With r2SCAN+rVV10, we obtain for Ba4Cl5F3 (Pm) (remark: doubtful: the cell and its end members may not have kept one structure) a ΔH_mix relative to BaF₂ (Pnma) and BaCl₂ (Pnma) of 27.85 meV atom⁻¹.